## C₃NbV₂ in Immm
DFT-PBEsol results
volume: 10 Å³/atom

## PtS₆Sn₂ in P3̄m1, neutral Sn_{Pt}, 36-atom host supercell
PBE+D3(BJ) results
mean radial displacement of the defect's first coordination shell (positive outward): 0.164 Å
maximum change in position of a host atom: 0.165 Å

## CdHgTe₂(112̄0) surface in R3m, film thickness 9.4 Å
DFT-HSE06 results
calculated direct band gap: 1.617 eV

## face-centered cubic Ag(111) surface, film thickness 4.8 Å
DFT (LDA) results
WF: 5.0 eV
measured: work function 4.5 eV (single crystal, (111) face, 298 K, UPS secondary electron cutoff)